The coherent (111) twin boundary in cadmium selenide (CdSe) [#216] (rotational twin) was studied in PBEsol on r2SCAN geometries (remark: not checked against measurements), where its planar fault energy equals 1.6 mJ/m².